At the r²SCAN+D3(BJ) level, Hf3Br2Cl4 in P3m1 shows an average electron effective mass of 0.61 m₀.
According to TASK, CsRbMgI4 in Cmcm, #63 has an average electron effective mass of 0.73 m₀.
At the DFT-LDA level, C6H7NO3 in P21/m, #11 (under 3 GPa pressure) shows an average electron effective mass of 2.55 m₀.
At the HSE06+D3 level, Sb4SSe3Te2 in R3m, #160 ((0001) biaxial strain, ε_∥ = -3%, ε_⊥ = 0) shows an average electron effective mass of 0.22 m₀.